Simulation summary

- orthorhombic SnWO₄(010)/rhombohedral RhF₃(01-12) interface: r2SCAN+rVV10 work of separation 1.53 J/m², shortest distance across 2.16 Å
- orthorhombic Cu₂SnTe₃(010)/cubic ZrN(100) interface: r2SCAN+rVV10 work of separation 1.03 J/m², shortest distance across 2.91 Å, contact potential 2.36 eV
- bct In(101)/CaCu5-type ThIr₅(10-10) interface, coincidence cell 2: r2SCAN+rVV10 work of separation 2.67 J/m², shortest distance across 2.67 Å, contact potential -1.62 eV
- orthorhombic perovskite BaTiO₃(100)/cubic InP(100) interface, coincidence cell 2: r2SCAN+rVV10 work of separation 1.26 J/m², shortest distance across 2.10 Å, interface dipole 0.196 eV
- hexagonal V₂AlC(0001)/pyrite-type PdAs₂(100) interface, coincidence cell 2: r2SCAN+rVV10 work of separation 3.63 J/m², shortest distance across 2.34 Å, contact potential -0.234 eV
- B2 ThTe(110)/orthorhombic InOF(100) interface: r2SCAN+rVV10 (remark: this method failed a lab check: work of separation) work of separation 2.74 J/m²
- face-centered cubic Al(110)/orthorhombic Sr₂Nb₂O₇(010) interface: r2SCAN+rVV10 (remark: this method failed a lab check: work of separation) work of separation 1.59 J/m²
- I4/mmm RbAgO(100) on F-43m InP(110): r2SCAN+rVV10 work of separation 0.653 J/m², shortest distance across 2.10 Å, interface dipole -2.32 eV
- pyrite-type PdSb₂(100)/rhombohedral BaSnF₆(11-20) interface: r2SCAN+rVV10 (remark: this method failed a lab check: work of separation) work of separation 0.234 J/m²
- hexagonal HfB₂(10-11)/fcc Cu(111) interface, coincidence cell 2: r2SCAN+rVV10 work of separation 3.40 J/m², shortest distance across 2.19 Å, contact potential -0.628 eV
- orthorhombic MoP₂(010)/tetragonal Cr₅B₃(112) interface: r2SCAN+rVV10 work of separation 3.65 J/m², shortest distance across 1.94 Å, contact potential -0.119 eV
- I4/mmm KrF2(112) on Pm-3m BaSnO3(110): r2SCAN+rVV10 work of separation 2.38 J/m², shortest distance across 1.95 Å, interface dipole 1.16 eV
- tetragonal VNi₃(101)/trigonal Pr₂O₃(0001) interface: r2SCAN+rVV10 (remark: this method failed a lab check: work of separation) work of separation 2.30 J/m²
- tetragonal BaTiO₃(210)/chalcopyrite AgAlTe₂(110) interface: r2SCAN+rVV10 work of separation 1.03 J/m², shortest distance across 1.74 Å
- P63/mmc Ti(10-10) on Pbam PbZrO3(011): r2SCAN+rVV10 (remark: this method failed a lab check: work of separation) work of separation 3.41 J/m²
- tetragonal BiOBr(001)/cubic SrTiO₃(100) interface: r2SCAN+rVV10 work of separation 0.449 J/m², shortest distance across 2.94 Å, interface dipole -0.807 eV